SiF2I* dissociation to SiFI* + F* on the CoSi(100) surface exposing both Co and Si was studied in rev-vdW-DF2 (remark: this method missed its lab check; no saddle was found on the path), where its barrier along the proposed path, relative to the adsorbed reactant equals 0.58 eV.
The reaction Si-Si + H2 → Si-H + H-Si of one molecule with one Si-Si bond in a-SiC:H (42 at.% H, Si40C44H60) (scission of a representative 2.41 Å Si–Si bond, attacked end attached to 3 C and 1 Si, leaving end to 3 C and 1 Si at 100°, 104° and 118° relative to the scissile bond) was studied in PBE0-D3(BJ) on r2SCAN+rVV10 geometries (remark: the glass is a bond-switching model), where its calculated band gap at Γ of the host cell before the molecule is added equals 4.57 eV and its calculated band gap Eg of the simulation cell (Γ point, product) equals 4.61 eV.
Within r2SCAN, C_Al in wurtzite AlN (P63mc, hexagonal) (charge +1, C3v symmetry, atom: the defect's C, with 4 N as neighbours) is found to have a largest eigenvalue of the on-site force-constant matrix (all other atoms held fixed) of 23.3 eV/Å², an intermediate principal value of the onsite force-constant tensor Φii (all other atoms clamped) of 21.8 eV/Å² and a lowest eigenvalue of the single-atom Hessian (all other atoms frozen) of 21.8 eV/Å².
Mo_i in InSb-I was studied in HSE06 (remark: a lower state may be missing; a further charge may be stable; this method missed its lab check), where its highest stable charge state equals 1 e and its lower limit of the stable charge states equals 0.00 e.
Within RPBE//r2SCAN+rVV10, the reaction H* + H* → H2(g) (recombinative desorption) at neighbouring atoms of two dimers in one row (Si-H and Si-H) on H-terminated Si(001)-(2×1) under −3.0% biaxial strain (2.22 nm² surface cell) (remark: r2SCAN+rVV10 missed its lab check on barriers) is found to have a barrier height of 2.15 eV, a backward barrier from the adsorbed products of 0.00 eV and an Ea,overall incl. desorption (largest energy increase from any state to a later one) of 2.15 eV.
A surface Al atom (bonded to 5 O, and to N of the adsorbate; 1.9 Å below the adsorbate-free surface's top heavy atom) beside reacted Al(NMe2)3 (turned into C6H19AlN3 (with H from the slab, on Al and O)) on amorphous Al2O3 with 7.2 OH per nm² (coverage 0.90 per nm²) was studied in r2SCAN ΔSCF on r2SCAN+rVV10 geometries (remark: its lab check passed, but had no case like this; one small patch, and a learned potential made the glass; the surface is metastable, as it has a lower form; its calibration, in a metal, may not carry over; other products may be lower), where its Al 2p3/2 BE (vs. E_vac of the adsorbate-free surface, one-point calibration to experiment) equals 79.62 eV.
Within rev-vdW-DF2, the reaction Ir(EtCp)* → Ir(cyclo[C(CHCH3)CHCHCHCH])* + H* on Ir(211) (remark: this method puts whole depositions too far uphill) is found to have a reaction energy at infinite separation of the adsorbed species of -0.89 eV.
Within HSE06 ΔSCF on r2SCAN+rVV10 geometries, a C atom (in C8H26N4Zr; bonded to 3 H and N; one of 8 alike) of reacted Zr(NMe2)4 (turned into C8H26N4Zr (with H2 from the slab, on O)) on amorphous SiO2 surface with OH at an areal density of 4.1 nm⁻² (surface coverage 0.69 nm⁻²) (remark: its lab check passed, but had no case like this; one small patch, and a learned potential made the glass; the surface is metastable, as it has a lower form; other products may be lower) is found to have a C 1s BE (vs. E_vac of the adsorbate-free surface, one-point calibration to experiment) of 291.40 eV.
O2 adsorbed on Rh(211) precovered with 16.9 O per nm² (1.07 nm² cell) was studied in rev-vdW-DF2 (remark: this method missed its lab check on clean surfaces; the surface itself rearranges; the layer rearranges into a higher form than its reference, and a lower one may exist; an adsorbed state may be short-lived; it may split as it lands; the layer has a lower arrangement that the search missed; may include a further rebuilding of the surface; the layer is metastable), where its change in adsorbate binding energy from the clean surface (positive = weakened, negative = strengthened) equals 0.57 eV.
A Zn atom (bonded to 4 O; to 5 O without the defect; 3.46 Å from the defect) at interstitial H (charge -1; as H on metal; nearest metals Ga at 1.6 Å, Zn at 1.7 Å, In at 2.9 Å, Zn at 3.0 Å and Zn at 3.5 Å) in amorphous InGaZnO4 was studied in LAK on r2SCAN geometries (remark: such values missed their lab check; a learned potential made the glass; usually not the lowest form at this charge; includes a lasting rearrangement of the glass), where its ⁶⁷Zn C_Q equals 26.0 MHz.
An O atom (bonded to C and Hf, and to Hf of the surface; one of 2 alike) of intact adsorbed Hf(OMe)4 on (-111)-oriented monoclinic HfO2 after surface hydroxylation (2.3 × 10¹⁴ terminal and 2.3 × 10¹⁴ bridging OH groups/cm²) (surface coverage 0.76 nm⁻²) was studied in r2SCAN+rVV10 (remark: a bond of the surface opens), where its bonded O–C distance equals 1.42 angstrom, its bonded O–Hf distance equals 2.17 angstrom, its adsorbate–surface O–Hf bond length equals 2.13 angstrom and its height above the topmost non-hydrogen atom of the adsorbate-free surface equals 0.5 angstrom.
Within r2SCAN+rVV10//rev-vdW-DF2, the loss of one H atom from adsorbed CH2NCH to the Cu(111) surface, leaving CH2NC* and H* (remark: the same calculation in rev-vdW-DF2 missed its lab check) is found to have an Ea from the adsorbed reactant of 0.88 eV.